First-principles data

Within r²SCAN, ZrBeB [#194] is found to have a rigidity modulus of 159 GPa and an E-modulus of 367 GPa.

LiAgCuAlSe₄ [#82] was studied in r2SCAN+rVV10, where its rigidity modulus equals 7 GPa and its E-modulus equals 20 GPa.

Within r²SCAN, Li₂ZrWN₄ [#7] is found to have a rigidity modulus of 50 GPa and an E-modulus of 128 GPa.

HfTa₄AlGe₂ [#140] was studied in r²SCAN, where its rigidity modulus equals 115 GPa and its E-modulus equals 287 GPa.

Cr16O25 [P-3] was studied in r2SCAN+U, where its rigidity modulus equals 74 GPa and its E-modulus equals 197 GPa.

Mg₅ZrTa₂N₈ [#2] was studied in r²SCAN, where its rigidity modulus equals 150 GPa and its E-modulus equals 361 GPa.

NiTiGe2O7 [P1] was studied in r2SCAN+U, where its rigidity modulus equals 64 GPa and its E-modulus equals 160 GPa.

Within r²SCAN, oP10-iron tetraboride is found to have a rigidity modulus of 206 GPa and an E-modulus of 496 GPa.

Within r²SCAN, HgSbO₃ [#92] is found to have a rigidity modulus of 66 GPa and an E-modulus of 168 GPa.

Within r2SCAN+D4, AgSbTe₃ [#166] is found to have a rigidity modulus of 17 GPa and an E-modulus of 47 GPa.

Si6P [Pnma] was studied in r²SCAN, where its rigidity modulus equals 36 GPa and its E-modulus equals 96 GPa.

ZrSnSi₂Se₆ [#5] was studied in r2SCAN+rVV10, where its rigidity modulus equals 15 GPa and its E-modulus equals 38 GPa.

Zr₃Zn₃N [#227] was studied in r²SCAN, where its rigidity modulus equals 87 GPa and its E-modulus equals 216 GPa.

Within r²SCAN, Cu7Be6 [I4/mmm] is found to have a rigidity modulus of 78 GPa and an E-modulus of 200 GPa.

Ti2Nb2CN3 [R-3m] was studied in r²SCAN, where its rigidity modulus equals 186 GPa and its E-modulus equals 462 GPa.

Li₃Ca₄NbSi₄ [#215] was studied in r²SCAN, where its rigidity modulus equals 25 GPa and its E-modulus equals 64 GPa.